With r2SCAN meta-GGA, we obtain for CdZnHf4O10 (space group No. 38) an electron effective mass m* of 0.50 mₑ.
With DFT (PBEsol), we obtain for Nb2SnO6 (space group No. 164) (remark: doubtful) an electron effective mass m* of 1.56 mₑ.
With r2SCAN meta-GGA, we obtain for BaSrTi2O6 (space group No. 225) (under uniaxial strain of +1% in the [110] direction, other dimensions fixed) an electron effective mass m* of 0.63 mₑ.
Calculations on Zn2SO4 (space group No. 13) with DFT (PBE) yield an electron effective mass m* of 0.40 mₑ.
Calculations on Ge3Si3N8 (space group No. 166) with DFT (PBE) yield an electron effective mass m* of 0.33 mₑ.
Calculations on YScTa2O8 (space group No. 3) (under uniaxial strain of +1.6% in the [010] direction, other dimensions fixed) with DFT (PBE) (remark: doubtful) yield an electron effective mass m* of 1.97 mₑ.
Calculations on GaAlN2 (space group No. 6) with DFT (PBEsol) yield an electron effective mass m* of 0.25 mₑ.
Calculations on Zr3TiO6Se2 (space group Pm) (at 6 GPa) with r2SCAN meta-GGA (remark: doubtful) yield an electron effective mass m* of 2.42 mₑ.
With PW91, we obtain for GeTi3O8 (space group No. 47) (with the lattice vectors of GeSn3O8) an electron effective mass m* of 0.35 mₑ.
Calculations on SrCaTi2O6 (space group No. 225) with AM05 yield an electron effective mass m* of 0.52 mₑ.
Calculations on BiOBr (space group No. 62) with r2SCAN meta-GGA yield an electron effective mass m* of 0.59 mₑ.
With GFN1-xTB (tight binding), we obtain for WMo3S6Se2 (space group No. 8) (+1.5% (100) biaxial strain) (remark: doubtful: it relaxed to a cell whose proportions differ from the given one's by over 8%) an electron effective mass m* of 0.84 mₑ.
Calculations on LaYSc2O6 (space group Pm) with SCAN (remark: doubtful) yield an electron effective mass m* of 1.10 mₑ.
Calculations on GeSc2Te4 (space group No. 166) with DFT-LDA yield an electron effective mass m* of 0.77 mₑ.
Calculations on h-BN (space group No. 194) (+3% (0001) biaxial strain) with SCAN yield an electron effective mass m* of 0.53 mₑ.
With r2SCAN meta-GGA, we obtain for an isolated sheet of InGaSSe (isotropic in-plane strain of +0.5%) an electron effective mass m* of 0.22 mₑ.